Computed values

| Crystal | Space group | System | Theory | Remark | Relative enthalpy ΔH vs. the P-6m2 polymorph [meV atom⁻¹] |
|---|---|---|---|---|---|
| hexagonal NiCo3 | P63/mmc, no. 194 | at p = 8 GPa | optB86b-vdW+SOC | doubtful: it includes the strain energy of another functional's geometry | -19.74 |